Simulation summary

CoFe7 (#229)
functional: r²SCAN
average volume of iron atoms by Bader partitioning: 11.5 Å3
average volume of cobalt atoms by Bader partitioning: 12.0 Å3

Rb2TeCl2F4 (I4/mmm)
functional: r²SCAN
r2SCAN band gap without spin-orbit coupling: 3.25 eV

GaRh6Mg5 (#71)
functional: r²SCAN
absorption cross section per unit volume of a small sphere in water from 400 to 700 nm: 23 μm²/μm³
absorption cross section per unit volume of a small sphere in water from 700 to 1350 nm: 6.7 μm²/μm³

Au6HfY2 (#12)
functional: r²SCAN
theoretical fundamental gap including spin–orbit effects: 0.00 eV

Co2PbF8 (#121)
functional: r2SCAN+U
nearest-neighbour bond length d(Co–F): 1.84 Å
nearest-neighbour bond length d(Pb–F): 2.37 Å

Cs2Mg3Te4 (Ibam)
functional: r2SCAN+rVV10
ΔHf: -1.23 eV/atom

AgPd6Mo (#123)
functional: r²SCAN
ρλ product along the least favorable axis: 44.4 ×10⁻¹⁶ Ω m²

TiU3Sb5 (#193)
functional: r2SCAN+rVV10
ρλ product along the least favorable axis: 50.0 ×10⁻¹⁶ Ω m²
transport spin polarization Pt: -39 %

IrNi3Mg2Si4 (#115)
functional: r²SCAN
real part of the dielectric function at 633 nm: -3.9
optical dielectric constant (imaginary part, 633 nm): 21

Ga7Al5 (C2/m)
functional: r²SCAN
PDOS(EF) of gallium 4s orbitals per eV per atom of Ga: 0.12
PDOS(EF) of gallium 4p orbitals per eV per atom of Ga: 0.24
PDOS(EF) of aluminum 3p orbitals per eV per atom of Al: 0.22

AlZn2Pd5 (#139)
functional: r²SCAN
absorption cross section per unit volume of a small sphere in water from 400 to 700 nm: 19 μm²/μm³
absorption cross section per unit volume of a small sphere in water from 700 to 1350 nm: 4.7 μm²/μm³

C14H12CaN2O10 (#2)
functional: r2SCAN+rVV10
average volume of calcium atoms by Bader partitioning: 11.5 Å3
average volume of carbon atoms by Bader partitioning: 10.0 Å3
average volume of oxygen atoms by Bader partitioning: 16.8 Å3
average volume of nitrogen atoms by Bader partitioning: 7.2 Å3
average volume of hydrogen atoms by Bader partitioning: 5.0 Å3

Sc5Sb4Te (#71)
functional: r2SCAN+rVV10
atomic volume: 25.1 Å3/atom

ordered InSb0.75As0.25 (#215)
functional: r2SCAN+rVV10
nearest-neighbour bond length d(In–As): 2.68 Å
nearest-neighbour bond length d(In–Sb): 2.81 Å

Al5RhCr (#123)
functional: r²SCAN
ρλ product along the least favorable axis: 19.4 ×10⁻¹⁶ Ω m²
transport spin polarization Pt: 9 %

Ga2MnNb6 (#189)
functional: r²SCAN
niobium 4d occupation number per atom: 4.2
occupied Nb 4d band center relative to the Fermi level: -1.89 eV
manganese 3d occupation number per atom: 5.8
occupied Mn 3d band center relative to the Fermi level: -2.04 eV
gallium 4s occupation number per atom: 1.0
occupied Ga 4s band center relative to the Fermi level: -6.88 eV

SnLaSe (#129)
functional: r2SCAN+rVV10
density of electronic states at εF: 0.51 per eV per atom

In5Mg6Sr3 (#71)
functional: r²SCAN
ΔHf: -0.36 eV/atom

ReCaBr6 (#148)
functional: r2SCAN+rVV10
Re-projected spin moment magnitude from a calculation with spin-orbit coupling: 1.88 Bohr magnetons

KCa2Cd2Sb3 (Pnma)
functional: r2SCAN+rVV10
b-axis electron effective mass: 0.12 m_e
electron effective mass along the c axis: 0.45 m_e
effective electron mass in the a direction: 0.90 m_e

MoTa4Se10 (#160)
functional: r2SCAN+rVV10
nearest-neighbour bond length d(Mo–Se): 2.55 Å
nearest-neighbour bond length d(Ta–Se): 2.59 Å

C13H16O3Si (Cc)
functional: r2SCAN+rVV10
hydrogen 1s occupation number per atom: 0.7
DOS-weighted average of E − E_VBM over occupied H 1s states: -5.22 eV
silicon 3p occupation number per atom: 1.7
DOS-weighted average of E − E_VBM over occupied Si 3p states: -3.26 eV
carbon 2p occupation number per atom: 2.9
DOS-weighted average of E − E_VBM over occupied C 2p states: -4.66 eV

AgAsSe (Pnma)
functional: r2SCAN+rVV10
average volume of silver atoms by Bader partitioning: 23.4 Å3
average volume of arsenic atoms by Bader partitioning: 23.5 Å3
average volume of selenium atoms by Bader partitioning: 28.3 Å3

La2IrCu2 (C2/m)
functional: r²SCAN
ρλ product along the least favorable axis: 28.7 ×10⁻¹⁶ Ω m²

W2CdLi2O8 (#2)
functional: r2SCAN shifted to the HSE06 gap
n (λ = 589 nm, E at 36° to c): 2.06
index of refraction at 29° to the a-axis for a wavelength of 589 nm: 2.15
principal refractive index at 589 nm (59° from b): 2.20

CuRh4Ge2 (#166)
functional: r²SCAN
atomic volume: 14.1 Å3/atom

Sn4AuPt3Sr2 (#115)
functional: r²SCAN
average Bader charge of Sr: 1.45 e
average Bader charge of Pt: -1.33 e
average Bader charge of Au: -0.87 e
average Bader charge of Sn: 0.49 e

Ga5Ni3Ba2 (#72)
functional: r²SCAN
atomic volume: 20.3 Å3/atom

GaIr2TiCa (#119)
functional: r²SCAN
shear modulus: 35.7 GPa
Young's modulus: 98.4 GPa
Poisson's ratio (μ): 0.38
theoretical density: 9.68 g/cm^3
bulk modulus: 133 GPa
universal elastic anisotropy index: 0.42

La3As2Te (#164)
functional: r2SCAN+rVV10
arsenic electric field gradient (Vzz): 1.24 ×10²¹ V/m²
η of the EFG at As: 0.00
As quadrupolar coupling magnitude: 9.34 MHz
highest nuclear quadrupole resonance frequency of arsenic: 4.67 MHz
tellurium electric field gradient (Vzz): 0.35 ×10²¹ V/m²
η of the EFG at Te: 0.00

Y2CaSb2 (#127)
functional: r2SCAN+rVV10
reflectance trough wavelength: 480 nm
reflectance at the dip: 34 %

Sc5Si2Te2 (#64)
functional: r²SCAN
B0: 76 GPa